DFT results

formula & symmetry & system & theory & remark & result \\
\hline
InZrAg & P63/mmc & on the lattice of MgZrAg & WC & - & density of states within about 0.2 eV of the Fermi energy 0.752 states/eV per atom \\
CaLa2SbN & P4/mmm & - & HSE06 & - & density of states within about 0.2 eV of the Fermi energy 0.532 states/eV per atom \\
AgAu & Pmma & fixed PdAu cell & LDA & - & density of states within about 0.2 eV of the Fermi energy 0.242 states/eV per atom; mean carrier speed at the Fermi energy 12.15 10⁵ m/s \\
Ni₂Zr & Fd3̄m & - & PBEsol & - & density of states within about 0.2 eV of the Fermi energy 1.049 states/eV per atom; Hill-averaged shear modulus GH 81.19 GPa; Hill-averaged Young's modulus 212.2 GPa; second-order elastic constant C11 276.1 GPa; second-order elastic constant C12 136.4 GPa; second-order elastic constant C44 89.77 GPa \\
Co₃HfZn₂ & P4/mmm & fixed VCo₃Zn₂ cell & HSE06 & - & density of states within about 0.2 eV of the Fermi energy 0.305 states/eV per atom \\
AlSeTi & P4/nmm & - & PBEsol & - & density of states within about 0.2 eV of the Fermi energy 0.661 states/eV per atom; Hill-averaged shear modulus GH 42.99 GPa; Hill-averaged Young's modulus 113.6 GPa; second-order elastic constant C11 142.0 GPa; second-order elastic constant C12 125.8 GPa; second-order elastic constant C13 62.55 GPa \\
HfMoS3Te & P3m1 & at 3 GPa & rVV10 & - & density of states within about 0.2 eV of the Fermi energy 0.669 states/eV per atom \\
CsKIn2Pb2 & P4mm & - & HSE06 & doubtful & density of states within about 0.2 eV of the Fermi energy 0.106 states/eV per atom \\
SV & Cm & fixed NbS cell & PBEsol & doubtful & density of states within about 0.2 eV of the Fermi energy 0.685 states/eV per atom; mean carrier speed at the Fermi energy 1.406 10⁵ m/s; maximum site-projected spin moment 0.636 μB \\
AlHf₂Si₂ & Immm & -1.6% isotropic strain within the (010) plane & PBEsol & - & density of states within about 0.2 eV of the Fermi energy 0.389 states/eV per atom; strain energy 7.228 meV/atom; ⟨σ∥⟩ (tension positive) -4.386 GPa \\
IrCuAl2 & P63mc & - & LDA (VWN) & - & density of states within about 0.2 eV of the Fermi energy 0.411 states/eV per atom \\
Au₃InZr₄ & P4/mmm & - & LDA & - & density of states within about 0.2 eV of the Fermi energy 0.937 states/eV per atom \\